Computed values

Calculations on the band of the antisymmetric C-H stretch of CH2 bonded to C and N (one mode per cell) at the reacting site after the step O-H* + (O)2Hf(NEtMe)2* → (O)3Hf(NEtMe)* + HNEtMe (earlier: Hf(NEtMe)4 binds at O-H and loses NEtMe as HNEtMe, then the grafted group loses NEtMe as HNEtMe to another O-H) on amorphous SiO2 with 4.1 OH per nm² (1.5 nm² cell) with DFT (PBEsol) (remark: such values missed their lab check in r2SCAN+rVV10; one small patch, and a learned potential made the glass; the product may have lower forms) yield a ν̃_harm of 2956 1/cm.